First-principles data

Task: estimate the HSEsol result for V_Se⁰ in AgCs₅Se₃ [P31m] (27-atom cell).
Answer: calculated largest spacing between adjacent energy levels near the Fermi level 1.987 eV and calculated energy gap between occupied and unoccupied states 1.987 eV

Q: What does DFT (PBEsol) give for a (100)-oriented Al₅Ni surface [C2/m] (6.7 Å film)?
A: The electron work function is 4.14 eV.

Q: What does hybrid DFT (HSE06) give for a (100)-oriented Pb₂Se₂SnTe surface [Imm2] (6.5 Å film) (remark: doubtful: the step to a band edge, which was taken from another method's bands, may not hold here)?
A: The ionization potential is 4.39 eV.

Q: What does r2SCAN+rVV10 give for a (112̄0)-oriented HfS₆Zr₂ surface [P3̄m1] (9.4 Å film)?
A: The EA is 4.91 eV.

Task: estimate the DFT (PBEsol) result for Au_Ni in C15b Laves phase CaMgNi₄ (1 in 16).
Answer: ΔE_sub -0.58 eV

Q: What does DFT (PBEsol) give for Rb₂SnI₆ (rubidium hexaiodostannate(IV)) [Fm3̄m] (remark: doubtful)?
A: The C11 is 12.26 GPa, the C12 is 12.17 GPa, the C44 is 7.64 GPa, the Hill-averaged shear modulus G_H is 2.52 GPa, the Young's modulus E in the Hill approximation is 7.09 GPa and the ν_H is 0.404.

Task: estimate the PBE+D3(BJ) result for a nanosheet of CuO₂Sn [P4mm] (2 layers) (remark: doubtful).
Answer: electron work function 4.99 eV

Q: What does DFT (PBE) give for Sn substituting for Ta in Ta [Im-3m] (1 in 32)?
A: The density of states N(E) averaged over approximately E_F ± 0.4 eV is 1.204 states/eV per atom.